| Compound | Symmetry | System | Method | Result |
|---|---|---|---|---|
| Y₃Sc₂In₃N₈ | Cm | - | DFT (r2SCAN) | calculated minimum direct band gap 1.637 eV |
| Ge₂Si₃ | C2/m | - | GFN1-xTB (tight binding) | lowest zone-center optical phonon frequency (negative if imaginary) 72.41 cm^-1 |
| AlPb | C2/m | - | PBE+D3 | electronic density of states near the Fermi level (within about 0.2 eV) 0.439 states/eV per atom; mean Fermi speed 11.19 10⁵ m/s |
| Ga₃P₂As | Imm2 | - | PET-OMat-S+D3(BJ) (machine-learned potential) | enthalpy of formation -0.4 eV per atom |
| AuCu₃As₂ | P4̄m2 | - | RPBE | electronic density of states near the Fermi level (within about 0.2 eV) 0.343 states/eV per atom |
| GeSi₇ | R3 | (0001)-plane biaxial strain: -1.5% | DFT (PBEsol) | relative change in the (0001) interplanar spacing 0.854 % |
| MgZn2S2Se | P3m1 | - | PBEsol+D3(BJ) | volume 21 Å3/atom |
| Li2Br3 | R-3c | at 8 GPa | DFT (LDA) | electronic density of states near the Fermi level (within about 0.2 eV) 0.858 states/eV per atom |
| VHfTaSe₆ | P3m1 | (0001)-plane biaxial strain: +1.5% | optB88-vdW | electronic density of states near the Fermi level (within about 0.2 eV) 0.467 states/eV per atom; spin polarization near the Fermi level 41.07 %; maximum site-projected spin moment 1.308 μ_B |
| PbHfSi3O9 | P-6c2 | - | BLYP | enthalpy of formation -2.8 eV per atom |
| Na4Au2SbAs | Amm2 | +0.75% biaxial strain in the (100) plane | DFT (PBE) | calculated bandgap 0.3 eV |
| YLuTa2O8 | P2 | -1.2% biaxial strain in the (010) plane | HSE06@PBE | calculated minimum direct band gap 6.401 eV |